| Crystal | Case | Theory | Remark | Result |
|---|---|---|---|---|
| W (110), bare | reaction C6H6N* + H2O → aniline + OH* at a full inhibitor layer of aniline (bound by aniline → C6H6N* + ½ H2; 2.0 per nm²), 1.48 nm² cell, gas at 10 Pa | transition-state theory on r2SCAN+rVV10 | this method missed its lab check on layers' densities and losses; a higher saddle may lie on the way; includes a rearrangement of the surface; the saddle covers only part of the step; the top comes before the co-reactant splits | Arrhenius activation energy Ea with the adsorbed state as initial state, T = 250 °C 0.74 eV; log10 of the frequency factor for reaction of the adsorbed molecule in s⁻¹ at 250 °C 15.4; log10 of the surface reaction rate constant relative to the adsorbed state, k in s⁻¹, T = 250 °C 8.3 |
| amorphous Al₂O₃ with 7.2 OH per 100 Å² of surface | reaction OH* + Hacac → acac* + H2O (Hacac = acetylacetone (enol)), 1.11 nm² cell, gas at 10 Pa | transition-state theory on rev-vdW-DF2//r2SCAN+rVV10 | this method missed its lab check on sticking probabilities; one patch of a glass that a learned potential made; the slab has a lower form | Arrhenius activation energy Ea with the adsorbed state as initial state, T = 250 °C 0.63 eV; log10 of the surface reaction rate constant relative to the adsorbed state, k in s⁻¹, T = 250 °C 7.0; log10 of the reaction probability at 250 °C -1.3 |
| amorphous Si3N4 with 4.3 NH2 and 4.3 NH per nm² | reaction N-H* + MoCl5 → N-MoCl4* + HCl at a full inhibitor layer of CF3C2H4SH (bound by CF3C2H4SH + NH2* → C3H4SF3* + NH3; 3.4 per nm²), less one molecule per cell,, 1.16 nm² cell, gas at 10 Pa | transition-state theory on optB88-vdW//r2SCAN+rVV10 | not checked against measurements; from a constrained structure, not a true saddle; its edge-sharing tetrahedra may be unusually reactive; one patch of a glass that a learned potential made; the reference layer relaxed to a lower form; the slab has a lower form; with estimated vibrations | Arrhenius activation energy Ea with the adsorbed state as initial state, T = 400 °C 0.95 eV; log10 of the surface reaction rate constant relative to the adsorbed state, k in s⁻¹, T = 400 °C 5.3; log10 of the reaction probability at 400 °C -4.4 |
| amorphous SiO₂ with 4.1 OH per 100 Å² of surface | reaction OH* + toluidine → C7H8N* + H2O (toluidine = p-toluidine), 1.45 nm² cell, gas at 10 Pa | transition-state theory on ωB97M-V//r2SCAN+rVV10 | r2SCAN+rVV10 missed its lab check on sticking probabilities; one patch of a glass that a learned potential made; the slab has a lower form | Arrhenius activation energy Ea with the adsorbed state as initial state, T = 250 °C 1.72 eV; log10 of the surface reaction rate constant relative to the adsorbed state, k in s⁻¹, T = 250 °C -4.4; base-10 logarithm of the reverse rate coefficient in s⁻¹ at 250 °C 1.1; log10 of the reaction probability at 250 °C -12.6 |
| Ru (0001), bare | reaction [C4H9S]* + HfCpCl3 → Cl* + [C4H9S]Hf(C5H5)Cl2 (HfCpCl3 = trichloro(cyclopentadienyl)hafnium) at a full inhibitor layer of butanethiol (bound by BuSH → C4H9S* + ½ H2; 5.7 per nm²), 1.57 nm² cell, gas at 10 Pa | transition-state theory on rev-vdW-DF2//r2SCAN+rVV10 | not checked against measurements; from a constrained structure, not a true saddle; with estimated vibrations | Arrhenius activation energy Ea with the adsorbed state as initial state, T = 250 °C 4.55 eV; log10 of the surface reaction rate constant relative to the adsorbed state, k in s⁻¹, T = 250 °C -31.9; log10 of the reaction probability at 250 °C -46.5 |
| Cu2O(100) with 5.6 bridging OH per nm² (a model of copper's native oxide) | reaction O-H* + WF6 → O-WF5* + HF, 1.43 nm² cell, gas at 10 Pa | transition-state theory on optB88-vdW//r2SCAN+rVV10 | r2SCAN+rVV10 missed its lab check on sticking probabilities | Arrhenius activation energy Ea with the adsorbed state as initial state, T = 250 °C 0.52 eV; log10 of the surface reaction rate constant relative to the adsorbed state, k in s⁻¹, T = 250 °C 7.9; base-10 logarithm of the reverse rate coefficient in s⁻¹ at 250 °C -0.9; log10 of the reaction probability at 250 °C -4.1 |
| bare cubic TaN(100), distorted | reaction H2 → H* + H* (on the surface's metal atoms), 1.54 nm² cell, gas at 10 Pa | transition-state theory on optB88-vdW//r2SCAN+rVV10 | r2SCAN+rVV10 missed its lab check on barriers; a structure isn't fully relaxed; its electronic state is in doubt; the ideal slab's distortion is peculiar to this cell | Arrhenius activation energy Ea with the adsorbed state as initial state, T = 250 °C 0.30 eV; log10 of the surface reaction rate constant relative to the adsorbed state, k in s⁻¹, T = 250 °C 9.3; base-10 logarithm of the reverse rate coefficient in s⁻¹ at 250 °C 1.6; log10 of the reaction probability at 250 °C -5.3 |
| pristine (100) surface of TiN | reaction Et2S → C2H5S* + C2H5* (Et2S = diethyl sulfide), 1.16 nm² cell, gas at 10 Pa | transition-state theory on r2SCAN+rVV10 | this method missed its lab check on sticking probabilities | Arrhenius activation energy Ea with the adsorbed state as initial state, T = 250 °C 1.01 eV; log10 of the frequency factor for reaction of the adsorbed molecule in s⁻¹ at 250 °C 14.3; log10 of the surface reaction rate constant relative to the adsorbed state, k in s⁻¹, T = 250 °C 4.5; base-10 logarithm of the reverse rate coefficient in s⁻¹ at 250 °C -2.1; log₁₀ of the forward reaction rate per surface site (s⁻¹) at 250 °C, back reaction ignored 1.5 |
| Cu (110), bare | reaction [C4H9S]* + Hf(NMe2)4 → NMe2* + [C4H9S]Hf(NMe2)3 (Hf(NMe2)4 = tetrakis(dimethylamido)hafnium) at a full inhibitor layer of butanethiol (bound by BuSH → C4H9S* + ½ H2; 5.6 per nm²), 1.08 nm² cell, gas at 10 Pa | transition-state theory on r2SCAN+rVV10 | not checked against measurements; a structure isn't fully relaxed; a surface atom is drawn up, over an unknown barrier; an inhibitor lifts off the surface, over an unknown barrier; from a constrained structure, not a true saddle; includes a rearrangement of the surface; the top may be a constrained point on the way into the layer; with estimated vibrations | Arrhenius activation energy Ea with the adsorbed state as initial state, T = 250 °C 2.64 eV; log10 of the frequency factor for reaction of the adsorbed molecule in s⁻¹ at 250 °C 9.9; log10 of the surface reaction rate constant relative to the adsorbed state, k in s⁻¹, T = 250 °C -15.6; log10 of the reaction probability at 250 °C -30.5 |
| buckled-dimer p(2×2) phase of the clean Si₀.₅Ge₀.₅ (100) face | reaction AsH3 → AsH2* + H*, 1.22 nm² cell, gas at 10 Pa | transition-state theory on r2SCAN+rVV10 | this method missed its lab check on sticking probabilities; a lower path may exist; one random arrangement of the alloy | Arrhenius activation energy Ea with the adsorbed state as initial state, T = 250 °C 0.23 eV; log10 of the frequency factor for reaction of the adsorbed molecule in s⁻¹ at 250 °C 12.5; log10 of the surface reaction rate constant relative to the adsorbed state, k in s⁻¹, T = 250 °C 10.3; base-10 logarithm of the reverse rate coefficient in s⁻¹ at 250 °C 2.3; log₁₀ of the forward reaction rate per surface site (s⁻¹) at 250 °C, back reaction ignored 4.4 |
| amorphous HfO₂ with 6.7 OH per 100 Å² of surface | reaction O-H* + Hf(NMe2)4 → O-Hf(NMe2)3* + HNMe2 (Hf(NMe2)4 = tetrakis(dimethylamido)hafnium) at a full inhibitor layer of 1,2,4-triazole (bound by triazole + OH* → C2H2N3* + H2O; 4.2 per nm²), less one molecule per cell,, 1.19 nm² cell, gas at 10 Pa | transition-state theory on r2SCAN+rVV10 | not checked against measurements; from a constrained structure, not a true saddle; one patch of a glass that a learned potential made; the top may be a constrained point on the way into the layer; with estimated vibrations | Arrhenius activation energy Ea with the adsorbed state as initial state, T = 250 °C 0.53 eV; log10 of the frequency factor for reaction of the adsorbed molecule in s⁻¹ at 250 °C 13.1; log10 of the surface reaction rate constant relative to the adsorbed state, k in s⁻¹, T = 250 °C 7.9; base-10 logarithm of the reverse rate coefficient in s⁻¹ at 250 °C 3.8; log10 of the reaction probability at 250 °C -6.9 |
| clean TiSi₂(001) with the C54 structure | reaction HfCp2Me2 → C12H15Hf* + H* (by C-H scission; HfCp2Me2 = bis(cyclopentadienyl)dimethylhafnium), 1.57 nm² cell, gas at 10 Pa | transition-state theory on optB88-vdW//r2SCAN+rVV10 | r2SCAN+rVV10 missed its lab check on sticking probabilities; a lower, reacted state exists; the slab has a lower form | Arrhenius activation energy Ea with the adsorbed state as initial state, T = 250 °C 0.47 eV; log10 of the surface reaction rate constant relative to the adsorbed state, k in s⁻¹, T = 250 °C 7.5; log10 of the reaction probability at 250 °C 0.0 |
| bare Pt(111) | reaction HfCl4 → HfCl3* + Cl* at a full inhibitor layer of bis(dimethylamino)dimethylsilane (bound by SiMe2(NMe2)2 → SiC6H17N2* + ½ H2; 1.2 per nm²), 1.67 nm² cell, gas at 10 Pa | transition-state theory on r2SCAN+rVV10 | not checked against measurements; with estimated vibrations | Arrhenius activation energy Ea with the adsorbed state as initial state, T = 250 °C 0.51 eV; log10 of the frequency factor for reaction of the adsorbed molecule in s⁻¹ at 250 °C 13.1; log10 of the surface reaction rate constant relative to the adsorbed state, k in s⁻¹, T = 250 °C 8.2; base-10 logarithm of the reverse rate coefficient in s⁻¹ at 250 °C 11.2; log₁₀ of the forward reaction rate per surface site (s⁻¹) at 250 °C, back reaction ignored 4.1 |
| amorphous InGaZnO₄ with 6.9 OH per 100 Å² of surface | reaction Ru(tmm)(CO)3 → Ru(tmm)(CO)2* + CO (Ru(tmm)(CO)3 = tricarbonyl(trimethylenemethane)ruthenium), 1.16 nm² cell, gas at 10 Pa | transition-state theory on rev-vdW-DF2//r2SCAN+rVV10 | this method missed its lab check on sticking probabilities; one patch of a glass that a learned potential made; the slab has a lower form; with estimated vibrations | Arrhenius activation energy Ea with the adsorbed state as initial state, T = 250 °C 1.61 eV; log10 of the surface reaction rate constant relative to the adsorbed state, k in s⁻¹, T = 250 °C -2.9; base-10 logarithm of the reverse rate coefficient in s⁻¹ at 250 °C 8.9; log10 of the reaction probability at 250 °C -14.2 |
| bare Mo(110) | reaction HfCp(NMe2)3 → C11H22HfN3* + H* (by C-H scission; HfCp(NMe2)3 = (cyclopentadienyl)tris(dimethylamido)hafnium), 1.12 nm² cell, gas at 10 Pa | transition-state theory on rev-vdW-DF2//r2SCAN+rVV10 | this method missed its lab check on sticking probabilities; crowded by its periodic images | Arrhenius activation energy Ea with the adsorbed state as initial state, T = 250 °C 0.27 eV; log10 of the surface reaction rate constant relative to the adsorbed state, k in s⁻¹, T = 250 °C 10.3; base-10 logarithm of the reverse rate coefficient in s⁻¹ at 250 °C 2.6; log10 of the reaction probability at 250 °C 0.0 |
| hydroxylated m-ZrO₂(1̄11) with 4.5 bridging OH/nm² | reaction O-H* + Hf(NMe2)4 → O-Hf(NMe2)3* + HNMe2 (Hf(NMe2)4 = tetrakis(dimethylamido)hafnium) at a full inhibitor layer of trimethoxy(propyl)silane (bound by Si(nPr)(OMe)3 + H* → SiC5H13O2* + CH4O; 2.3 per nm²), 1.33 nm² cell, gas at 10 Pa | transition-state theory on optB88-vdW//r2SCAN+rVV10 | not checked against measurements; from a constrained structure, not a true saddle; with estimated vibrations | Arrhenius activation energy Ea with the adsorbed state as initial state, T = 250 °C 3.87 eV; log10 of the surface reaction rate constant relative to the adsorbed state, k in s⁻¹, T = 250 °C -30.2; log10 of the reaction probability at 250 °C -42.7 |